Simulation summary

With r²SCAN with spin–orbit coupling, we obtain for K3NO4 in Pnma a valence spin splitting of 0.00 meV, a valence spin splitting coefficient α of 0.00 eV Å, a conduction spin splitting of 0.00 meV and a conduction spin splitting coefficient α of 0.00 eV Å. With r²SCAN with spin–orbit coupling, we obtain for C11H15NO3 in P-1 a valence spin splitting of 0.00 meV, a valence spin splitting coefficient α of 0.00 eV Å, a conduction spin splitting of 0.00 meV and a conduction spin splitting coefficient α of 0.00 eV Å. Calculations on InP3O9 in Cc with r²SCAN with spin–orbit coupling yield a valence spin splitting of 0.00 meV and a conduction spin splitting of 0.00 meV. Calculations on PbLuCuSe3 in Cmcm with r²SCAN with spin–orbit coupling yield a valence spin splitting of 0.00 meV, a valence spin splitting coefficient α of 0.00 eV Å, a conduction spin splitting of 0.00 meV and a conduction spin splitting coefficient α of 0.00 eV Å. With r²SCAN with spin–orbit coupling, we obtain for Na3Y(PO4)2 in C2/m a valence spin splitting of 0.00 meV, a valence spin splitting coefficient α of 0.00 eV Å, a conduction spin splitting of 0.00 meV and a conduction spin splitting coefficient α of 0.00 eV Å. With r²SCAN with spin–orbit coupling, we obtain for K2Mg3Br8 in C2/m a valence spin splitting of 0.00 meV, a valence spin splitting coefficient α of 0.00 eV Å, a conduction spin splitting of 0.00 meV and a conduction spin splitting coefficient α of 0.00 eV Å. With r²SCAN with spin–orbit coupling, we obtain for SbAsTe3 in Pnma a valence spin splitting of 0.00 meV, a valence spin splitting coefficient α of 0.00 eV Å, a conduction spin splitting of 0.00 meV and a conduction spin splitting coefficient α of 0.00 eV Å. With r²SCAN with spin–orbit coupling, we obtain for CaBiCuS3 in P21/m a valence spin splitting of 0.00 meV, a valence spin splitting coefficient α of 0.00 eV Å, a conduction spin splitting of 0.00 meV and a conduction spin splitting coefficient α of 0.00 eV Å. With r²SCAN with spin–orbit coupling, we obtain for LaInS3 in P21/m a valence spin splitting of 0.00 meV, a valence spin splitting coefficient α of 0.00 eV Å, a conduction spin splitting of 0.00 meV and a conduction spin splitting coefficient α of 0.00 eV Å. Calculations on BeSO4 in I-4 with r²SCAN with spin–orbit coupling yield a valence spin splitting of 0.00 meV and a conduction spin splitting of 0.00 meV. With r²SCAN with spin–orbit coupling, we obtain for K2Ca3Si3O10 in P-1 a valence spin splitting of 0.00 meV, a valence spin splitting coefficient α of 0.00 eV Å, a conduction spin splitting of 0.00 meV and a conduction spin splitting coefficient α of 0.00 eV Å. Calculations on KTl3Zn2F8 in P-3m1 with r²SCAN with spin–orbit coupling yield a valence spin splitting of 0.00 meV, a valence spin splitting coefficient α of 0.00 eV Å, a conduction spin splitting of 0.00 meV and a conduction spin splitting coefficient α of 0.00 eV Å. With r²SCAN with spin–orbit coupling, we obtain for Rb2KPaS4 in P2/m a valence spin splitting of 0.00 meV, a valence spin splitting coefficient α of 0.00 eV Å, a conduction spin splitting of 0.00 meV and a conduction spin splitting coefficient α of 0.00 eV Å. Calculations on BaLaCuTeSe2 in Cmcm with r²SCAN with spin–orbit coupling yield a valence spin splitting of 0.00 meV, a valence spin splitting coefficient α of 0.00 eV Å, a conduction spin splitting of 0.00 meV and a conduction spin splitting coefficient α of 0.00 eV Å. Calculations on LuZn3P3 in P63/mmc with r²SCAN with spin–orbit coupling yield a valence spin splitting of 0.00 meV, a valence spin splitting coefficient α of 0.00 eV Å, a conduction spin splitting of 0.00 meV and a conduction spin splitting coefficient α of 0.00 eV Å. Calculations on MgSn2O3 in Pnma with r²SCAN with spin–orbit coupling yield a valence spin splitting of 0.00 meV, a valence spin splitting coefficient α of 0.00 eV Å, a conduction spin splitting of 0.00 meV and a conduction spin splitting coefficient α of 0.00 eV Å. With r²SCAN with spin–orbit coupling, we obtain for Na2O2·8H2O in C2/c a valence spin splitting of 0.00 meV, a valence spin splitting coefficient α of 0.00 eV Å, a conduction spin splitting of 0.00 meV and a conduction spin splitting coefficient α of 0.00 eV Å. With r²SCAN with spin–orbit coupling, we obtain for BaSiTeO6 in P-31c a valence spin splitting of 0.00 meV, a valence spin splitting coefficient α of 0.00 eV Å, a conduction spin splitting of 0.00 meV and a conduction spin splitting coefficient α of 0.00 eV Å. Calculations on C9H10ClNO in P-1 with r²SCAN with spin–orbit coupling yield a valence spin splitting of 0.00 meV, a valence spin splitting coefficient α of 0.00 eV Å, a conduction spin splitting of 0.00 meV and a conduction spin splitting coefficient α of 0.00 eV Å. With r²SCAN with spin–orbit coupling, we obtain for SrPb3Se4 in I4/mmm a valence spin splitting of 0.00 meV, a valence spin splitting coefficient α of 0.00 eV Å, a conduction spin splitting of 0.00 meV and a conduction spin splitting coefficient α of 0.00 eV Å. With r²SCAN with spin–orbit coupling, we obtain for Tl2Ge2Se5 in C2/c a valence spin splitting of 0.00 meV, a valence spin splitting coefficient α of 0.00 eV Å, a conduction spin splitting of 0.00 meV and a conduction spin splitting coefficient α of 0.00 eV Å. With r²SCAN with spin–orbit coupling, we obtain for SrNbSbO6 in P-31c a valence spin splitting of 0.00 meV, a valence spin splitting coefficient α of 0.00 eV Å, a conduction spin splitting of 0.00 meV and a conduction spin splitting coefficient α of 0.00 eV Å. With r²SCAN with spin–orbit coupling, we obtain for Tl2Se2O5 in P1 a valence spin splitting of 21 meV and a conduction spin splitting of 100 meV. With r²SCAN with spin–orbit coupling, we obtain for ScTaCo2Bi2 in Pmn21 a valence spin splitting of 12 meV, a valence spin splitting coefficient α of 0.40 eV Å, a conduction spin splitting of 21 meV and a conduction spin splitting coefficient α of 0.24 eV Å.